- Heusler Pd2HfAl [Fm-3m], (110) surface: r2SCAN surface formation energy 1.59 J m⁻²
- monoclinic RbSbO2 [C2/c]: r2SCAN+rVV10 cell volume per atom 20.2 Å^3/atom
- (0 0 1) tetragonal AlGeSe4 surface [I-42m]: r2SCAN+rVV10 WF 5.70 eV
- La4CrHfRu2O12 [P21/c]: r2SCAN theoretical density 7.69 g/cm3, signed distance to the hull of all other phases (positive above) 89 meV atom⁻¹, cohesive energy Ec 6.55 eV per atom
- Y15Ga3TeS11 [P1]: r2SCAN signed distance to the hull of all other phases (positive above) 28 meV atom⁻¹, cohesive energy Ec 5.43 eV per atom
- rhombohedral Mg3VS4 [R-3m]: r2SCAN+rVV10 cell volume per atom 17.0 Å^3/atom
- hexagonal CsBa11La4Au24Zn8 [P6/mmm]: r2SCAN shear modulus 16 GPa, Young's modulus E 43 GPa
- RuB2 [C2/m], (310) surface: r2SCAN meta-GGA (r2SCAN) adsorption energy for *H -0.54 eV, meta-GGA (r2SCAN) adsorption energy for *S -1.91 eV, hydrogen adsorption energy minus sulfur adsorption energy with the r2SCAN meta-GGA functional 1.36 eV
- hexagonal NdZnAsO [P63mc]: r2SCAN cell volume per atom 18.9 Å^3/atom
- (0 2 1) monoclinic Sc4Hf9S24 surface [C2/m]: r2SCAN+rVV10 surface formation energy 0.59 J m⁻²
- monoclinic Cu2CoMnO4 [P2/m]: r2SCAN+U ΔEf -1.26 eV per atom
- Li7CuGa8Te16 [P-4]: r2SCAN net magnetization 0.00 μB per atom